Calculated properties

Task: estimate the r²SCAN result for the (100) surface of TiBi2 (Fddd) (4.3 Å film) (remark: doubtful).
Answer: N(E) within ~0.2 eV of E_F 0.681 states/eV per atom

Task: estimate the GGA-PBEsol result for a C-on-O substitution (3-fold site) in palladium silver oxide (PdAgO3) (Cmmm) (substitution level 1/18).
Answer: ΔE_sub 3.6 eV